Relaxed structures from a DFT study of interstitial H near the interface of pseudomorphic Ge on Si(001)

They can include metastable forms and reference structures, such as a clean host or a free molecule. Learned potentials proposed many of the starting structures, and made any amorphous part.

A periodic cell (Ge120HSi120, charge -1), relaxed in r2SCAN:
241
Lattice="12.174 0 0 0 12.174 0 0 0 33.8162" pbc="T T T"
Ge 7.914 0.612 0.716
Ge 11.567 1.828 0.716
Ge 3.046 3.046 0.717
Ge 6.698 4.263 0.717
Ge 10.35 5.481 0.715
Ge 1.828 6.695 0.716
Ge 5.481 7.914 0.718
Ge 9.133 9.131 0.717
Ge 0.612 10.349 0.716
Ge 4.264 11.566 0.717
Ge 0.004 0.003 2.178
Ge 3.657 1.22 2.178
Ge 7.308 2.438 2.181
Ge 10.96 3.656 2.178
Ge 2.439 4.872 2.182
Ge 6.089 6.088 2.182
Ge 9.742 7.305 2.182
Ge 1.219 8.521 2.178
Ge 4.872 9.74 2.181
Ge 8.522 10.959 2.177
Ge 1.832 0.61 3.634
Ge 5.481 1.831 3.636
Ge 9.135 3.05 3.635
Ge 0.611 4.263 3.637
Ge 4.264 5.479 3.641
Ge 7.916 6.698 3.639
Ge 11.569 7.913 3.638
Ge 3.045 9.127 3.634
Ge 6.698 10.349 3.636
Ge 10.349 11.569 3.63
Ge 6.092 0.004 5.093
Ge 9.75 1.224 5.089
Ge 1.228 2.437 5.094
Ge 4.874 3.654 5.102
Ge 8.525 4.873 5.1
Ge 0.006 6.088 5.099
Ge 3.655 7.306 5.101
Ge 7.305 8.524 5.098
Ge 10.953 9.743 5.089
Ge 2.435 10.953 5.089
Ge 7.923 0.619 6.543
Ge 11.578 1.825 6.55
Ge 0.602 10.353 6.544
Ge 4.263 11.56 6.542
Ge 3.047 3.049 6.561
Ge 6.7 4.264 6.561
Ge 10.353 5.481 6.557
Ge 1.831 6.694 6.561
Ge 5.482 7.915 6.56
Ge 9.133 9.132 6.554
Ge 0.003 -0.001 8.017
Ge 3.65 1.206 8.001
Ge 7.309 2.432 8.013
Ge 10.976 3.651 8.007
Ge 2.45 4.876 8.031
Ge 6.084 6.087 8.023
Ge 9.74 7.306 8.017
Ge 1.208 8.531 8.001
Ge 4.869 9.745 8.012
Ge 8.529 10.969 8.002
Ge 1.829 0.612 9.475
Ge 5.47 1.819 9.454
Ge 9.151 3.036 9.457
Ge 0.614 4.269 9.483
Ge 4.271 5.485 9.502
Ge 7.916 6.694 9.477
Ge 11.569 7.915 9.473
Ge 3.031 9.135 9.454
Ge 6.706 10.364 9.458
Ge 10.35 11.563 9.476
Ge 6.09 0.006 10.93
Ge 9.744 1.217 10.937
Ge 1.225 2.437 10.939
Ge 4.89 3.632 10.932
Ge 8.574 4.864 10.916
Ge 0.009 6.099 10.945
Ge 3.657 7.34 10.934
Ge 7.345 8.554 10.915
Ge 10.967 9.739 10.939
Ge 2.442 10.958 10.931
Ge 6.766 4.195 12.341
Ge 5.498 8.01 12.341
Ge 7.918 0.598 12.397
Ge 11.567 1.834 12.397
Ge 3.05 3.057 12.396
Ge 10.36 5.496 12.41
Ge 1.838 6.707 12.398
Ge 9.157 9.111 12.406
Ge 0.619 10.353 12.396
Ge 4.263 11.577 12.397
H 4.388 5.521 12.656
Ge 5.733 5.97 13.574
Ge 12.172 0.004 13.854
Ge 3.642 1.228 13.852
Ge 7.324 2.421 13.867
Ge 10.938 3.651 13.862
Ge 2.428 4.875 13.859
Ge 9.663 7.273 13.894
Ge 1.197 8.518 13.859
Ge 4.882 9.764 13.867
Ge 8.521 10.941 13.851
Ge 7.704 6.627 15.201
Ge 1.823 0.61 15.316
Ge 5.472 1.836 15.308
Ge 9.123 3.057 15.335
Ge 0.595 4.261 15.307
Ge 11.528 7.901 15.302
Ge 3.043 9.117 15.305
Ge 6.708 10.339 15.334
Ge 10.344 11.565 15.31
Ge 4.215 5.465 15.384
Ge 8.502 4.923 16.75
Ge 7.321 8.471 16.749
Ge 6.091 0.008 16.77
Ge 9.74 1.22 16.776
Ge 1.209 2.439 16.776
Ge 4.875 3.643 16.81
Ge 12.159 6.086 16.774
Ge 3.649 7.316 16.81
Ge 10.95 9.733 16.772
Ge 2.437 10.949 16.768
Si 7.913 0.613 18.18
Si 11.565 1.824 18.183
Si 3.037 3.034 18.186
Si 6.715 4.263 18.182
Si 10.332 5.477 18.172
Si 1.809 6.701 18.183
Si 5.494 7.926 18.18
Si 9.117 9.128 18.17
Si 0.606 10.345 18.172
Si 4.263 11.566 18.173
Si 3.646 1.21 19.537
Si 7.309 2.438 19.537
Si 10.953 3.656 19.531
Si 2.429 4.871 19.531
Si 6.085 6.088 19.53
Si 9.734 7.306 19.53
Si 1.206 8.524 19.539
Si 4.872 9.743 19.534
Si 8.52 10.954 19.53
Si 12.172 12.17 19.533
Si 1.822 0.602 20.899
Si 5.477 1.826 20.891
Si 9.134 3.044 20.898
Si 0.606 4.259 20.893
Si 4.258 5.48 20.89
Si 7.91 6.698 20.893
Si 11.555 7.915 20.896
Si 3.041 9.132 20.891
Si 6.696 10.353 20.896
Si 10.345 11.565 20.894
Si 6.087 0.003 22.256
Si 9.742 1.218 22.256
Si 1.217 2.434 22.254
Si 4.868 3.653 22.251
Si 8.521 4.872 22.253
Si 12.171 6.087 22.253
Si 3.65 7.305 22.251
Si 7.302 8.523 22.254
Si 10.95 9.74 22.257
Si 2.432 10.953 22.258
Si 7.914 0.611 23.614
Si 11.566 1.827 23.616
Si 3.043 3.043 23.613
Si 6.694 4.262 23.612
Si 10.347 5.479 23.614
Si 1.824 6.697 23.612
Si 5.476 7.914 23.612
Si 9.126 9.132 23.616
Si 0.605 10.346 23.616
Si 4.26 11.565 23.614
Si 0 0 24.975
Si 3.652 1.218 24.974
Si 7.304 2.437 24.973
Si 10.956 3.654 24.975
Si 2.434 4.87 24.972
Si 6.086 6.088 24.972
Si 9.738 7.305 24.975
Si 1.216 8.521 24.975
Si 4.868 9.74 24.974
Si 8.52 10.959 24.975
Si 1.826 0.609 26.334
Si 5.479 1.827 26.333
Si 9.13 3.045 26.334
Si 0.609 4.263 26.334
Si 4.26 5.479 26.332
Si 7.912 6.696 26.333
Si 11.564 7.914 26.335
Si 3.042 9.131 26.334
Si 6.694 10.349 26.334
Si 10.347 11.567 26.334
Si 6.087 0.001 27.695
Si 9.739 1.219 27.694
Si 1.218 2.436 27.694
Si 4.87 3.653 27.693
Si 8.522 4.871 27.694
Si 0 6.088 27.694
Si 3.652 7.305 27.693
Si 7.305 8.523 27.694
Si 10.957 9.741 27.694
Si 2.435 10.958 27.694
Si 7.913 0.61 29.054
Si 11.566 1.827 29.053
Si 3.044 3.045 29.053
Si 6.696 4.262 29.053
Si 10.348 5.479 29.053
Si 1.827 6.697 29.054
Si 5.479 7.914 29.053
Si 9.131 9.132 29.053
Si 0.609 10.35 29.054
Si 4.261 11.567 29.054
Si 0.001 0.002 30.414
Si 3.653 1.219 30.414
Si 7.305 2.436 30.414
Si 10.957 3.653 30.413
Si 2.436 4.871 30.413
Si 6.088 6.088 30.413
Si 9.741 7.306 30.414
Si 1.219 8.524 30.414
Si 4.871 9.74 30.414
Si 8.523 10.958 30.414
Si 1.827 0.611 31.775
Si 5.479 1.828 31.774
Si 9.131 3.045 31.774
Si 0.61 4.262 31.773
Si 4.262 5.48 31.774
Si 7.914 6.697 31.774
Si 11.567 7.915 31.774
Si 3.045 9.132 31.775
Si 6.698 10.349 31.775
Si 10.349 11.567 31.775
Si 6.088 0.002 33.129
Si 9.741 1.219 33.13
Si 1.219 2.437 33.13
Si 4.872 3.654 33.13
Si 8.523 4.872 33.13
Si 0.002 6.088 33.129
Si 3.654 7.306 33.13
Si 7.307 8.523 33.13
Si 10.959 9.741 33.13
Si 2.437 10.958 33.13

A periodic cell (Ge120HSi120, charge -1), relaxed in r2SCAN:
241
Lattice="12.174 0 0 0 12.174 0 0 0 33.8162" pbc="T T T"
Ge 7.913 0.606 0.716
Ge 11.566 1.824 0.716
Ge 3.044 3.041 0.716
Ge 6.695 4.258 0.717
Ge 10.348 5.476 0.715
Ge 1.827 6.693 0.717
Ge 5.478 7.91 0.716
Ge 9.13 9.128 0.716
Ge 0.609 10.345 0.716
Ge 4.261 11.563 0.715
Ge 3.654 1.215 2.178
Ge 7.304 2.432 2.18
Ge 10.958 3.651 2.179
Ge 2.436 4.867 2.18
Ge 6.087 6.084 2.181
Ge 9.738 7.301 2.179
Ge 1.218 8.519 2.18
Ge 4.868 9.736 2.179
Ge 8.521 10.953 2.179
Ge 0 12.171 2.179
Ge 1.829 0.604 3.634
Ge 5.478 1.823 3.637
Ge 9.132 3.042 3.633
Ge 0.611 4.256 3.636
Ge 4.261 5.475 3.638
Ge 7.913 6.693 3.637
Ge 11.566 7.907 3.634
Ge 3.044 9.126 3.638
Ge 6.693 10.345 3.634
Ge 10.349 11.56 3.635
Ge 9.742 1.215 5.09
Ge 1.223 2.429 5.094
Ge 4.87 3.648 5.098
Ge 8.522 4.866 5.095
Ge 0.003 6.083 5.095
Ge 3.652 7.3 5.1
Ge 7.299 8.52 5.094
Ge 10.957 9.732 5.092
Ge 2.435 10.953 5.096
Ge 6.086 12.169 5.096
Ge 7.915 0.611 6.547
Ge 11.571 1.814 6.547
Ge 9.127 9.129 6.547
Ge 3.045 3.038 6.558
Ge 6.697 4.259 6.556
Ge 10.351 5.472 6.55
Ge 1.826 6.69 6.559
Ge 5.478 7.909 6.558
Ge 0.61 10.335 6.551
Ge 4.261 11.558 6.556
Ge 3.654 1.21 8.016
Ge 7.304 2.431 8.013
Ge 10.965 3.641 8.003
Ge 2.436 4.863 8.019
Ge 6.087 6.083 8.019
Ge 9.734 7.301 8.002
Ge 1.222 8.517 8.021
Ge 4.867 9.734 8.02
Ge 8.527 10.961 8.004
Ge 12.172 12.16 8.009
Ge 1.824 0.588 9.466
Ge 5.479 1.824 9.475
Ge 9.142 3.033 9.461
Ge 0.605 4.256 9.471
Ge 4.259 5.48 9.479
Ge 7.918 6.695 9.47
Ge 11.553 7.913 9.46
Ge 3.049 9.114 9.488
Ge 6.704 10.354 9.46
Ge 10.347 11.563 9.475
Ge 9.736 1.213 10.938
Ge 1.208 2.413 10.916
Ge 4.867 3.648 10.935
Ge 8.536 4.857 10.916
Ge 12.168 6.095 10.915
Ge 7.306 8.532 10.914
Ge 10.96 9.737 10.933
Ge 2.441 10.949 10.942
Ge 6.087 12.168 10.932
Ge 3.658 7.292 10.961
Ge 7.911 0.596 12.398
Ge 11.563 1.822 12.396
Ge 3.037 2.99 12.373
Ge 6.726 4.219 12.372
Ge 10.351 5.475 12.386
Ge 1.808 6.675 12.393
Ge 5.511 7.905 12.393
Ge 9.132 9.122 12.386
Ge 0.61 10.34 12.398
Ge 4.272 11.553 12.403
Ge 2.371 4.797 13.802
Ge 6.18 6.063 13.802
Ge 3.667 1.203 13.867
Ge 7.285 2.409 13.866
Ge 10.943 3.648 13.856
Ge 9.75 7.302 13.852
Ge 1.23 8.515 13.856
Ge 4.879 9.724 13.858
Ge 8.525 10.943 13.855
Ge 0.006 12.172 13.857
H 3.697 7.166 14.112
Ge 4.146 5.82 15.04
Ge 1.825 0.622 15.317
Ge 5.446 1.899 15.348
Ge 9.114 3.042 15.309
Ge 0.593 4.239 15.321
Ge 7.938 6.682 15.32
Ge 11.573 7.922 15.307
Ge 3.048 9.134 15.318
Ge 6.69 10.367 15.315
Ge 10.349 11.566 15.31
Ge 4.803 3.846 16.675
Ge 6.073 0.034 16.765
Ge 9.738 1.22 16.773
Ge 1.229 2.439 16.796
Ge 8.511 4.857 16.795
Ge 0.007 6.09 16.769
Ge 3.639 7.346 16.847
Ge 7.294 8.522 16.767
Ge 10.956 9.741 16.778
Ge 2.433 10.968 16.773
Si 7.905 0.618 18.175
Si 11.567 1.824 18.18
Si 3.088 3.065 18.154
Si 6.646 4.25 18.153
Si 10.353 5.475 18.174
Si 1.816 6.692 18.208
Si 5.488 7.918 18.209
Si 9.122 9.13 18.172
Si 0.609 10.355 18.179
Si 4.257 11.58 18.178
Si 12.169 -0.001 19.538
Si 3.648 1.236 19.524
Si 7.299 2.452 19.523
Si 10.959 3.652 19.536
Si 2.434 4.854 19.536
Si 6.095 6.076 19.534
Si 9.738 7.303 19.529
Si 1.207 8.527 19.54
Si 4.873 9.755 19.537
Si 8.516 10.961 19.527
Si 1.829 0.612 20.89
Si 5.478 1.833 20.887
Si 9.127 3.046 20.89
Si 0.61 4.257 20.897
Si 4.26 5.482 20.889
Si 7.914 6.694 20.894
Si 11.557 7.919 20.898
Si 3.043 9.136 20.891
Si 6.695 10.359 20.898
Si 10.341 11.568 20.894
Si 3.651 7.308 22.25
Si 6.086 0.011 22.255
Si 9.737 1.222 22.253
Si 1.216 2.432 22.256
Si 4.87 3.656 22.251
Si 8.524 4.871 22.255
Si 12.172 6.088 22.252
Si 7.304 8.525 22.25
Si 10.948 9.742 22.257
Si 2.432 10.96 22.253
Si 7.912 0.615 23.615
Si 11.564 1.825 23.615
Si 3.044 3.045 23.611
Si 6.695 4.264 23.612
Si 10.349 5.479 23.615
Si 1.825 6.699 23.61
Si 5.477 7.916 23.61
Si 9.125 9.133 23.616
Si 0.606 10.349 23.613
Si 4.259 11.569 23.612
Si 12.172 -0.001 24.975
Si 3.651 1.219 24.973
Si 7.304 2.44 24.975
Si 10.957 3.652 24.974
Si 2.434 4.871 24.971
Si 6.086 6.09 24.972
Si 9.737 7.306 24.974
Si 1.215 8.523 24.972
Si 4.869 9.742 24.971
Si 8.518 10.96 24.975
Si 1.825 0.609 26.333
Si 5.477 1.828 26.333
Si 9.13 3.046 26.334
Si 0.609 4.261 26.332
Si 4.26 5.48 26.331
Si 7.912 6.697 26.333
Si 11.564 7.914 26.333
Si 3.042 9.132 26.331
Si 6.693 10.35 26.333
Si 10.346 11.566 26.334
Si 6.085 0.001 27.694
Si 9.738 1.218 27.693
Si 1.217 2.435 27.693
Si 4.868 3.654 27.692
Si 8.521 4.871 27.694
Si -0.001 6.087 27.693
Si 3.651 7.306 27.692
Si 7.303 8.523 27.693
Si 10.955 9.739 27.694
Si 2.434 10.957 27.692
Si 7.912 0.608 29.053
Si 11.565 1.827 29.053
Si 3.043 3.044 29.053
Si 6.695 4.261 29.053
Si 10.347 5.478 29.053
Si 1.826 6.696 29.052
Si 5.477 7.913 29.052
Si 9.13 9.13 29.053
Si 0.608 10.348 29.052
Si 4.26 11.565 29.053
Si -0.001 0 30.413
Si 3.652 1.217 30.413
Si 7.304 2.434 30.413
Si 10.956 3.652 30.413
Si 2.434 4.87 30.413
Si 6.086 6.087 30.413
Si 9.739 7.304 30.413
Si 1.217 8.522 30.412
Si 4.869 9.739 30.413
Si 8.521 10.956 30.413
Si 1.825 0.608 31.774
Si 5.478 1.825 31.774
Si 9.13 3.042 31.774
Si 0.608 4.26 31.774
Si 4.26 5.477 31.773
Si 7.912 6.694 31.774
Si 11.565 7.913 31.773
Si 3.043 9.129 31.774
Si 6.695 10.346 31.774
Si 10.348 11.564 31.774
Si 9.739 1.216 33.129
Si 1.217 2.434 33.129
Si 4.87 3.651 33.129
Si 8.521 4.868 33.129
Si 0 6.086 33.129
Si 3.652 7.303 33.129
Si 7.304 8.52 33.129
Si 10.957 9.738 33.129
Si 2.434 10.956 33.129
Si 6.087 12.172 33.129

A periodic cell (Ge120HSi120, charge -1), relaxed in r2SCAN:
241
Lattice="12.174 0 0 0 12.174 0 0 0 33.8162" pbc="T T T"
Ge 7.907 0.611 0.718
Ge 11.56 1.829 0.718
Ge 3.038 3.047 0.719
Ge 6.691 4.265 0.717
Ge 10.343 5.479 0.717
Ge 1.821 6.697 0.719
Ge 5.473 7.915 0.718
Ge 9.126 9.132 0.718
Ge 0.606 10.349 0.718
Ge 4.255 11.569 0.718
Ge 12.171 0.002 2.178
Ge 3.647 1.221 2.182
Ge 7.3 2.44 2.179
Ge 10.951 3.655 2.183
Ge 2.429 4.872 2.184
Ge 6.08 6.089 2.183
Ge 9.732 7.304 2.18
Ge 1.211 8.522 2.182
Ge 4.862 9.741 2.179
Ge 8.514 10.958 2.18
Ge 1.82 0.611 3.638
Ge 5.474 1.834 3.636
Ge 9.124 3.047 3.639
Ge 0.603 4.263 3.64
Ge 4.254 5.481 3.642
Ge 7.907 6.698 3.638
Ge 11.558 7.91 3.637
Ge 3.038 9.13 3.638
Ge 6.686 10.35 3.635
Ge 10.344 11.566 3.631
Ge 6.084 0.007 5.091
Ge 9.74 1.218 5.09
Ge 1.213 2.437 5.099
Ge 4.863 3.655 5.102
Ge 8.512 4.873 5.1
Ge 12.167 6.088 5.102
Ge 3.645 7.306 5.103
Ge 7.29 8.524 5.096
Ge 10.943 9.737 5.09
Ge 2.426 10.957 5.094
Ge 7.916 0.607 6.546
Ge 0.595 10.341 6.544
Ge 4.256 11.574 6.544
Ge 11.56 1.829 6.555
Ge 3.037 3.046 6.561
Ge 6.688 4.266 6.562
Ge 10.339 5.479 6.558
Ge 1.819 6.697 6.562
Ge 5.472 7.911 6.563
Ge 9.114 9.136 6.551
Ge 3.65 1.215 8.014
Ge 7.31 2.43 8.002
Ge 10.953 3.654 8.019
Ge 2.435 4.874 8.024
Ge 6.069 6.085 8.033
Ge 9.717 7.31 8.009
Ge 1.21 8.529 8.015
Ge 4.868 9.755 8.003
Ge 8.515 10.961 8.018
Ge 12.164 12.165 8.003
Ge 1.813 0.597 9.459
Ge 5.487 1.826 9.455
Ge 9.124 3.046 9.474
Ge 0.603 4.266 9.478
Ge 4.247 5.476 9.504
Ge 7.904 6.692 9.485
Ge 11.542 7.925 9.459
Ge 3.049 9.142 9.455
Ge 6.69 10.348 9.476
Ge 10.343 11.572 9.478
Ge 6.076 0.003 10.933
Ge 9.726 1.222 10.94
Ge 1.174 2.406 10.915
Ge 4.862 3.621 10.935
Ge 8.51 4.861 10.947
Ge 12.119 6.096 10.918
Ge 3.63 7.329 10.934
Ge 7.294 8.523 10.941
Ge 10.949 9.744 10.938
Ge 2.429 10.955 10.931
Ge 3.02 2.951 12.342
Ge 1.753 6.765 12.342
Ge 7.9 0.608 12.397
Ge 11.536 1.85 12.408
Ge 6.681 4.254 12.399
Ge 10.333 5.465 12.411
Ge 5.469 7.904 12.398
Ge 9.126 9.126 12.399
Ge 0.601 10.363 12.398
Ge 4.255 11.558 12.398
H 4.13 5.436 12.661
Ge 2.784 4.99 13.577
Ge 12.172 0.019 13.852
Ge 3.637 1.197 13.868
Ge 7.322 2.443 13.86
Ge 11.03 3.688 13.895
Ge 6.092 6.086 13.861
Ge 9.755 7.309 13.864
Ge 1.195 8.539 13.868
Ge 4.877 9.733 13.854
Ge 8.52 10.957 13.855
Ge 0.815 4.334 15.202
Ge 1.811 0.622 15.335
Ge 5.476 1.844 15.306
Ge 9.165 3.059 15.303
Ge 7.925 6.701 15.309
Ge 11.57 7.903 15.336
Ge 3.047 9.124 15.309
Ge 6.696 10.351 15.317
Ge 10.349 11.57 15.311
Ge 4.304 5.497 15.386
Ge 6.082 0.012 16.77
Ge 9.744 1.227 16.773
Ge 1.198 2.49 16.75
Ge 4.87 3.645 16.812
Ge 8.534 4.875 16.776
Ge 0.017 6.038 16.751
Ge 3.644 7.318 16.812
Ge 7.31 8.522 16.777
Ge 10.953 9.741 16.778
Ge 2.429 10.953 16.772
Si 7.913 0.616 18.174
Si 11.576 1.833 18.171
Si 3.025 3.034 18.181
Si 6.71 4.259 18.184
Si 10.361 5.484 18.174
Si 1.804 6.698 18.183
Si 5.482 7.927 18.188
Si 9.129 9.137 18.184
Si 0.606 10.348 18.182
Si 4.257 11.569 18.174
Si -0.001 0.006 19.531
Si 3.647 1.218 19.535
Si 7.313 2.437 19.54
Si 10.959 3.655 19.531
Si 2.435 4.872 19.531
Si 6.09 6.09 19.533
Si 9.74 7.305 19.532
Si 1.21 8.523 19.539
Si 4.874 9.751 19.539
Si 8.521 10.965 19.535
Si 1.824 0.608 20.898
Si 5.478 1.829 20.892
Si 9.139 3.046 20.898
Si 0.61 4.263 20.894
Si 4.261 5.481 20.891
Si 7.914 6.702 20.895
Si 11.56 7.917 20.9
Si 3.042 9.135 20.893
Si 6.698 10.359 20.9
Si 10.349 11.57 20.895
Si 6.088 0.008 22.259
Si 9.743 1.221 22.259
Si 1.218 2.438 22.255
Si 4.869 3.656 22.253
Si 8.523 4.874 22.254
Si 12.172 6.089 22.255
Si 3.652 7.308 22.252
Si 7.303 8.527 22.256
Si 10.951 9.743 22.257
Si 2.433 10.958 22.257
Si 7.914 0.615 23.617
Si 11.567 1.829 23.618
Si 3.043 3.047 23.614
Si 6.696 4.264 23.613
Si 10.347 5.481 23.616
Si 1.825 6.699 23.613
Si 5.476 7.918 23.614
Si 9.127 9.134 23.617
Si 0.606 10.35 23.616
Si 4.259 11.57 23.615
Si -0.001 0.002 24.977
Si 3.651 1.221 24.976
Si 7.304 2.44 24.976
Si 10.955 3.655 24.976
Si 2.433 4.873 24.974
Si 6.085 6.091 24.973
Si 9.737 7.307 24.976
Si 1.215 8.524 24.975
Si 4.867 9.743 24.975
Si 8.519 10.96 24.977
Si 1.825 0.612 26.336
Si 5.477 1.83 26.335
Si 9.129 3.047 26.336
Si 0.607 4.265 26.335
Si 4.259 5.482 26.334
Si 7.91 6.698 26.335
Si 11.563 7.916 26.335
Si 3.041 9.134 26.335
Si 6.693 10.351 26.335
Si 10.346 11.568 26.335
Si 6.084 0.003 27.696
Si 9.736 1.22 27.696
Si 1.215 2.438 27.695
Si 4.867 3.656 27.695
Si 8.519 4.873 27.696
Si 12.172 6.09 27.696
Si 3.65 7.307 27.694
Si 7.302 8.525 27.695
Si 10.954 9.742 27.695
Si 2.432 10.959 27.696
Si 7.91 0.611 29.055
Si 11.562 1.829 29.055
Si 3.041 3.047 29.055
Si 6.692 4.264 29.055
Si 10.345 5.481 29.055
Si 1.824 6.699 29.055
Si 5.475 7.916 29.054
Si 9.128 9.133 29.055
Si 0.606 10.351 29.055
Si 4.258 11.568 29.056
Si 12.17 0.003 30.415
Si 3.648 1.22 30.415
Si 7.3 2.437 30.415
Si 10.953 3.655 30.415
Si 2.431 4.872 30.415
Si 6.083 6.09 30.415
Si 9.736 7.307 30.415
Si 1.214 8.525 30.415
Si 4.866 9.742 30.415
Si 8.518 10.959 30.415
Si 1.822 0.612 31.776
Si 5.474 1.829 31.776
Si 9.126 3.046 31.775
Si 0.605 4.264 31.775
Si 4.257 5.481 31.776
Si 7.909 6.699 31.775
Si 11.562 7.916 31.776
Si 3.04 9.133 31.776
Si 6.692 10.35 31.776
Si 10.344 11.568 31.776
Si 6.082 0.003 33.131
Si 9.734 1.22 33.131
Si 1.212 2.438 33.132
Si 4.865 3.655 33.132
Si 8.517 4.872 33.13
Si 12.169 6.089 33.131
Si 3.647 7.306 33.131
Si 7.3 8.524 33.131
Si 10.953 9.742 33.131
Si 2.431 10.959 33.13
